Formula & Space group & Case & Functional & Remark & Surface energy [J/m^2] \\
\hline
FeB-type TiSi & Pnma & (100) surface, 12.9 Å film & PBEsol & - & 2.60 \\
YF3 & Pnma & (010) surface, 10.4 Å film & SCAN & doubtful: it includes the strain energy of another functional's geometry & 0.59 \\
rhombohedral ScNbCo2Sb2 & No. 160 & (11-20) face, 6.3 Å film & MACE-MPA-0 (machine-learned potential) & - & 1.49 \\
orthorhombic FeCoNi & No. 44 & (100) face, 6.2 Å film & PET-OMat-S (machine-learned potential) & - & 2.38 \\
hexagonal VMoN2 & No. 194 & (10-10) face, 9.7 Å film & PBE & - & 2.48 \\
orthorhombic ordered Na2Zn0.5Cd0.5S2 & No. 23 & (001) face, 21.8 Å film & PBEsol & - & 0.32 \\
monoclinic InSn & No. 12 & (010) face, 9.9 Å film & optB88-vdW & doubtful: it includes the strain energy of another functional's geometry & 0.45 \\
orthorhombic WGeSi & No. 63 & (010) face, 8.1 Å film & PBE & - & 1.77 \\
B3 ZnO & - & (110) face, 11.5 Å film & Tersoff (force field) & - & 0.65 \\
monoclinic In2AlP3 & No. 9 & (010) face, 10.5 Å film & PBEsol+D3(BJ) & doubtful: it includes the strain energy of another functional's geometry & 0.94 \\
rhombohedral ordered Sc0.5Al0.5N & No. 160 & (11-20) face, 9.8 Å film & PBE & - & 1.35 \\
monoclinic NiCu4 & No. 12 & (001) face, 16.3 Å film & MEAM (force field) & - & 1.41 \\
trigonal ordered Mg0.5Cd0.5S & No. 156 & (11-20) face, 4.1 Å film & PBEsol & - & 0.50 \\
trigonal AlBN2 & No. 156 & (11-20) face, 8.6 Å film & r2SCAN & doubtful: it includes the strain energy of another functional's geometry & 1.10 \\
C14 Be2V & P63/mmc & (10-10) surface, 7.5 Å film & PET-MAD-S 1.6 (machine-learned potential) & - & 2.98 \\
monoclinic Mn2Fe2Co & No. 12 & (100) face, 5.7 Å film & MEAM (force field) & - & 1.83 \\
orthorhombic BiVN2F2 & No. 65 & (010) face, 15.1 Å film & LDA & doubtful: it includes the strain energy of another functional's geometry & 0.32 \\
monoclinic SiGeN2O & No. 4 & (100) face, 19.1 Å film & LDA & - & 1.92 \\
rhombohedral ScAlO3 & No. 161 & (11-20) face, 10.1 Å film & LDA & - & 1.82 \\
orthorhombic Ga2AlAs2Sb & No. 44 & (010) face, 8.3 Å film & LAK & doubtful: it includes the strain energy of another functional's geometry & 0.65 \\
InN & - & (10-10) face, 12.3 Å film & r2SCAN & - & 1.44 \\
chalcopyrite AgGaSe2 & I-42d & (110) surface, 4.2 Å film & PBEsol+D3 & doubtful: it includes the strain energy of another functional's geometry & 0.49 \\
hexagonal Mo3InSe3 & No. 176 & (10-10) face, 15.2 Å film & PBEsol & doubtful & 0.09 \\
galena (PbS) & Fm-3m & (110) surface, 12.5 Å film & MS2 & doubtful: it includes the strain energy of another functional's geometry & 0.36 \\